hexagonal Rh6SrSb3As (space group P-6m2), platinum-for-rhodium substitution (11-fold site), 1 in 18 by r2SCAN+rVV10 -> substitution energy 0.39 eV
tetragonal Pd2Cr3 (space group I4/mmm), (110) surface, 3.9 Å film by DFT-LDA (remark: doubtful: it includes the strain energy of another functional's geometry) -> surface energy per unit area 2.42 J/m^2
monoclinic Nb6AlMg2C3 (space group Cm) by PET-OMAD-S (machine-learned potential) -> E_f -0.40 eV/atom
HfMoSi4 (space group P4/mmm), neutral Mo vacancy, 24-atom cell by DFT-LDA -> mean density of states in a window of roughly ±0.4 eV centred on E_F 0.400 states/eV per atom
tetragonal GaZn3Ca (space group I4mm), (100) surface, 6.3 Å film by WC (remark: doubtful: it includes the strain energy of another functional's geometry) -> surface energy per unit area 1.30 J/m^2
orthorhombic Al2PtBa (space group Cmcm), neutral barium vacancy defect, 32-atom cell, from the pure elements by MS-B86bl (remark: doubtful: it includes the strain energy of another functional's geometry) -> E_f 2.40 eV
hexagonal close-packed Sn, (10-11) surface, 10.2 Å film by LDA (VWN) (remark: doubtful: it includes the strain energy of another functional's geometry) -> surface energy per unit area 0.50 J/m^2; vs measured: Sn (I41/amd): mean surface energy 0.68 J/m² (at the melting point)
A15 Cr, substitutional magnesium atom (14-fold site), 1 in 32 by r2SCAN-L -> mean density of states in a window of roughly ±0.4 eV centred on E_F 0.852 states/eV per atom
tetragonal Al7Cu4Co3 (space group P4/mmm), zinc-for-aluminum substitution (site 1 of 4), 7.14% Zn by r²SCAN (remark: doubtful) -> net spin magnetisation per cell 3.322 μB
orthorhombic LaGe (space group Pnma), gallium-for-germanium substitution, 12.5% Ga by r²SCAN -> length of lattice vector a 8.530 Å, b-axis lattice constant 4.152 Å, lattice constant c 6.123 Å, average nearest-neighbor distance at the 2-coordinate dopant site 2.643 Å, volumetric strain based on volume per atom 0.365 %
cubic ZnIr2Hf (space group Fm-3m), lithium-for-zinc substitution, 1 in 8 by SevenNet-l3i5 (machine-learned potential) -> substitution energy 0.07 eV
rhombohedral Zn3SrSb3 (space group R-3), lead-for-antimony substitution, 1 in 12 by GGA-PBEsol -> mean density of states in a window of roughly ±0.4 eV centred on E_F 0.349 states/eV per atom
monoclinic BaSiP2O8 (space group C2/m), molybdenum-for-silicon substitution, 1 in 4 by r2SCAN+rVV10 (remark: doubtful: it includes the strain energy of another functional's geometry) -> substitution energy 3.45 eV
cubic RuTiK2O6 (space group Fm-3m), neutral boron interstitial, 40-atom cell by r²SCAN -> mean density of states in a window of roughly ±0.4 eV centred on E_F 0.429 states/eV per atom
tetragonal BiYO2F2 (space group P-4m2) by DD-RSH-CAM -> calculated widest band gap in the vicinity of the Fermi level 4.099 eV, calculated HOMO-LUMO energy gap ΔE_HL 4.099 eV
tetragonal IrSrBN (space group P4/nmm), phosphorus-for-nitrogen substitution, 1 in 8 by vdW-DF-C09 (remark: doubtful: it includes the strain energy of another functional's geometry) -> substitution energy 2.52 eV
PdAu7 (space group Fm-3m), Cd substituting for Pd, 1 in 4 by GGA-PBEsol -> substitution energy -0.05 eV
InGa2AlSb4 (space group I-4) by HSE -> calculated widest band gap in the vicinity of the Fermi level 0.956 eV, calculated HOMO-LUMO energy gap ΔE_HL 0.956 eV
PdCrO4 (space group Cmmm) by GGA-PBEsol -> mean atomic volume 9.9 Å³/atom
stannite HgCu2SiTe4, bismuth-for-mercury substitution, 1 in 5 by GGA-PBEsol (remark: doubtful) -> net spin magnetisation per cell 0.249 μB, largest on-site spin moment 0.052 μB
Hf3TiBi2P2 (space group P3m1) by r²SCAN -> length of lattice vector a 3.798 Å, lattice constant c 13.23 Å
Hf3Se2, neutral hafnium vacancy defect (10-fold site) in a sheet, 20-atom cell, Hf-rich by r²SCAN -> E_f 3.71 eV
tetragonal In2Ir (space group I4/mcm), (101) surface, 10.7 Å film by HSE (remark: doubtful: it includes the strain energy of another functional's geometry) -> surface energy per unit area 0.84 J/m^2
rhombohedral CoMgO3 (space group R-3), (0001) surface, 18.0 Å film by r2SCAN+rVV10 -> largest on-site spin moment 0.745 μB